1. bulk GaSb (F-43m) in which 1.56% of the antimony sites are occupied by tellurium (impurity density 2.7×10²⁰ cm⁻³), ordered neutral dopants, r2SCAN+rVV10 lattice parameters of the pristine host, spin-orbit coupling neglected: TASK on r2SCAN geometries (remark: not checked against measurements) conduction band edge shift ΔEc on doping (lowest split level) -0.072 eV, spectral weight of the lowest sublevel of the split CBM 90 %, ΔE of the second-lowest split CBM level (doped minus undoped) 0.123 eV, unfolding weight of the second CBM sublevel in order of increasing energy 8 %
2. SiHCl₂ on the Ni/Si-terminated (111) surface of NiSi at an initial PF₃ coverage of 2.6 nm⁻², slab area 1.16 × 10⁻¹⁴ cm² per cell: rev-vdW-DF2 shortest bond from adsorbate Si to surface Si 2.37 Å, longest Cl-Si bond length in the adsorbate 2.09 Å, Si–H bond length in the adsorbate 1.48 Å
3. rutile-structured SnO₂(110) after surface fluorination to 9.3 F/nm², reaction Sn(Me2amd)3* + F* → Sn vacancy + SnF(Me2amd)3(g) (Me2amd = N,N'-dimethylacetamidinate) at a top Sn atom (originally bonded to 5 O and 1 F), periodic surface cell, 1.29 nm² in area: HSE06-D3(BJ)//r2SCAN+rVV10 (remark: not checked against measurements; a state may be metastable; crowded by its periodic images; sensitive to the slab's thickness) desorption energy (E_des) of the etch product 3.39 eV
4. reaction of H₃O⁺(aq) with the SiO₂ model cluster Si(OH)F₂-OSiH₃ that hydrolyzes the Si–O bond, +1 explicit H2O, [etchant] = 1 M, associative route: LC-ωPBE-D3(BJ)/SMD//B3LYP-D4 (remark: this method missed its lab check; with so few waters the separated reactants lie too high, so the etchant seems too reactive) Gibbs free energy change from the separated reactants to the product complex at 25 °C 54.2 kJ mol⁻¹
5. amorphous 3:1:1 indium-gallium-zinc oxide, O atom (bonded to 3 In and 1 Zn at 2.02 to 2.35 Å), quenched sample no. 6, free of defects: LAK on r2SCAN geometries (remark: such values missed their lab check; a learned potential made the glass) ¹⁷O quadrupolar coupling constant C_Q 1.57 MHz
6. amorphous Si₃N₄ with 4.3 NH₂/nm² and 4.3 NH/nm², band of the C-H stretch of CH3 bonded to N (the 2nd highest in wavenumber of 3 such; one mode per cell) at the reacting site after the step N-H* + Hf(NMe2)4 → N-Hf(NMe2)3* + HNMe2, computational cell 1.2 nm² in area: r2SCAN+rVV10 (remark: such values missed their lab check in r2SCAN+rVV10; one small patch, and a learned potential made the glass; the product may have lower forms) band position (harmonic approximation) 2999 cm-1, anharmonic frequency (Morse estimate) 2869 cm-1, harmonic frequency with H replaced by D 2210 cm-1
7. (101̄0) face of α-quartz SiO₂ carrying 7.6 vicinal silanol groups per nm², etch step (*O)3SiF + H2O(g) → (*O)2SiF(OH) + *OH (H2O breaking the Si-O back bond), simulation box with 1.31 nm² in-plane area: r2SCAN+rVV10 shift in the cell's outward dipole moment in the adsorbed-product state, referenced to the surface before the step 0.09 e Å
8. a Ga vacancy near the interface of pseudomorphic Al0.5Ga0.5N on GaN(0001), 4.1 Å into the Al0.5Ga0.5N from interface 1, the Ga face, (0001), of GaN against Al0.5Ga0.5N, at a site bonded to 4 N: hybrid DFT (HSE06) (remark: one site in one model; this method missed its lab check) energy of the 0/-1 transition level relative to the valence-band edge of GaN 1.38 eV, energy from the 0/-1 defect transition level up to the GaN CBM 1.83 eV, energy of the 0/-1 transition level relative to the valence-band edge of Al₀.₅Ga₀.₅N 1.65 eV, energy from the 0/-1 defect transition level up to the Al₀.₅Ga₀.₅N CBM 2.50 eV, energy of the -1/-2 transition level relative to the valence-band edge of GaN 1.78 eV, energy from the -1/-2 defect transition level up to the GaN CBM 1.43 eV
9. aqueous Si(CH₃)(OH)₂-NHSiH₃ + H₃PO₄ + H₃O⁺ reaction (Si–N cleavage, SiCN cluster model), microsolvated by 3 additional H2O, c(preassociated etchant) = 1 mol/L, associative path: ωB97M-V/SMD//B3LYP-D4 (remark: this method missed its lab check; ωB97M-V's Si-N barriers are far below those from measured etch rates) Gibbs energy of activation at 25 °C taken as the largest increase from the reactants or any preceding minimum 42.2 kJ mol⁻¹, log10 of the Eyring rate constant per bond (s⁻¹) at 25 °C and 1 M preassociated etchant 5.4
10. SiCl₄* dissociation to SiCl₃* + Cl* on the (112) face of Si-terminated tetragonal MoSi₂ carrying 4.0 N(CH₃)₂ per nm², slab area 1.24 × 10⁻¹⁴ cm² per cell: optB88-vdW//rev-vdW-DF2 (remark: the same calculation in rev-vdW-DF2 missed its lab check on clean surfaces' barriers; the barrier may be too low, as DFT didn't follow the whole path) transition-state energy relative to the adsorbed reactant 0.84 eV, ETS relative to the gas-phase reactant 0.32 eV
11. reaction of Si(NH₂)₃(NHSiF₃) with H₃PO₄ in aqueous solution to form Si(NH₂)₄ and SiF₃(OP(O)(OH)₂), un-ionized molecules at 1 M in pure water, without explicit solvation: ωB97M-V/SMD//B3LYP-D4 (remark: checked against only a few measurements) reaction Gibbs energy ΔrG at 25 °C 5.8 kJ mol⁻¹, electronic energy difference ΔEel (products minus reactants) 8.2 kJ mol⁻¹
12. loss of one H atom from adsorbed CH₃CH₂I to the Ir(111) surface, leaving CH₃CHI* and H*, at a CO precoverage of 7.8 per nm², slab area 1.03 × 10⁻¹⁴ cm² per cell: r2SCAN+rVV10//rev-vdW-DF2 (remark: the same calculation in rev-vdW-DF2 missed its lab check on clean surfaces' barriers; the layer rearranges into a higher form than its reference, and a lower one may exist; the barrier may be too high, as the path starts above the reactants' lowest state) transition-state energy relative to the adsorbed reactant 1.49 eV
13. bare monoclinic ZrO₂ (1̄11) slab, band of the antisymmetric Zr-O stretch of O bonded to Hf and three Zr (mixed with the Zr-O stretch of O bonded to Hf and two Zr; one mode per cell) at the reacting site after the step HfCl3* → HfCl2* + Cl* (earlier: HfCl4 dissociates at its bond to Cl), computational cell 1.3 nm² in area: DFT (PBEsol) (remark: the product may have lower forms) mean length of the bonds involved in the stretch 2.348 Å
14. zinc-blende Si₀.₅Ge₀.₅, iridium atom occupying a silicon lattice site (Ir_Si), chemically ordered alloy, total spin moment of 1 μ_B in the 0 charge state and 0 μ_B in the -1 charge state: DFT (r2SCAN) (remark: the same atoms are lower as another defect; the spin is unsure; such values missed their lab check) reorganization energy in charge state 0, from the optimized geometry of charge state -1 0.16 eV, mean number of phonons emitted (Huang–Rhys factor) on relaxing in charge state 0 from the charge -1 geometry 15, effective mode energy in charge state 0, one-dimensional 0/-1 configuration coordinate 10 meV, reorganization energy in charge state -1, from the optimized geometry of charge state 0 0.11 eV, mean number of phonons emitted (Huang–Rhys factor) on relaxing in charge state -1 from the charge 0 geometry 9.3, effective mode energy in charge state -1, one-dimensional 0/-1 configuration coordinate 12 meV
15. decomposition HCOOH* → HCO* + OH* at 1.8 (Cp) nm⁻² precoverage on Ru(101̄5), slab area 1.69 × 10⁻¹⁴ cm² per cell: RPBE//rev-vdW-DF2 (remark: not checked against measurements) ΔE_rxn (species adsorbed separately) -0.49 eV
16. [Bi(SO₄)(OH)(H₂O)₅](aq), distorted pentagonal bipyramidal, singlet, ligand bound by 1 sulfuryl O; ligand, in any protonation state: sulfate: ωB97M-V/SMD//B3LYP-D4 with no outer waters Bi–ligand sulphuryl O Wiberg bond index 0.34, WBI(Bi–OH) 0.68, lowest Bi–OH2 Wiberg bond index 0.11, highest WBI among the Bi–H2O bonds 0.27